Simulation summary

BeGe20Si10N40 [Pm]
functional: r²SCAN
calculated bandgap: 2.54 eV

Ca3Hf2O7 [Cmc21]
functional: HSE06
calculated bandgap: 6.16 eV

Ca5Ag4Mg5F24 [P21/c]
functional: r²SCAN
calculated bandgap: 2.86 eV

Tl2CdGeTe4 [I-42m]
functional: HSE06
calculated bandgap: 0.72 eV

BeAl2GeN4 [Pc]
functional: G0W0 with spin-orbit coupling
calculated bandgap: 5.93 eV

Cd8BeTe9 [C222]
functional: DD-RSH-CAM with spin-orbit coupling
calculated bandgap: 1.09 eV

Sr19O18(O2) [P4/nnc]
functional: r²SCAN
calculated bandgap: 3.46 eV

AgNiAlBr6 [R3]
functional: HSE06
calculated bandgap: 3.19 eV

LiAl5Sb4Te2 [C2]
functional: HSE06
calculated bandgap: 1.87 eV

Sn3WTe5 [Pc]
functional: HSE06+D3
calculated bandgap: 1.18 eV

FeGa [P6/mmm]
functional: r²SCAN
calculated bandgap: 0.00 eV

Ca2C3 [C2/m]
functional: HSE06
calculated bandgap: 1.77 eV